Calculated properties

With r2SCAN, we obtain for hexagonal TiNiP [P-62m] a nearest neighbours (Ni–P) of 2.27 Å and a nearest neighbours (Ti–P) of 2.45 Å.
Calculations on BaAuZn2Sn [I4mm] with r2SCAN yield a reflectance (450 nm) of 54 %, a reflectance (550 nm) of 59 %, a reflectance (633 nm) of 56 % and a reflectance (650 nm) of 56 %.